Calculated properties

Formula & Space group & Case & Method & Remark & Result \\
\hline
ordered Hf₀.₅Zr₀.₅O₂ & Pc, No. 7 & pair made of a missing oxygen atom and tantalum on the hafnium site, ferroelectric orthorhombic phase with alternating (001) planes of Hf and Zr, q = +1, at the O site neighboring 2 Hf at 2.13–2.25 Å and 2 Zr at 2.13–2.26 Å & DFT (r2SCAN) & such values missed their lab check, which had only other elements; the frozen core may make Hf's shifts 10 to 20% too large & initial-state Hf 4f core-level binding energy shift relative to the pristine crystal for an atom 2.9 Å from the defect center -0.06 eV \\
monoclinic HfO2 & P21/c & Sn on Hf's site next to Ti on Hf's site, charge 0 & DFT (r2SCAN) & such values missed their lab check, which had only other elements & initial-state Hf 4f core-level binding energy shift relative to the pristine crystal for an atom 3.2 Å from the defect center -0.02 eV; initial-state Hf 4f core-level binding energy shift relative to the pristine crystal for an atom 4.4 Å from the defect center 0.00 eV \\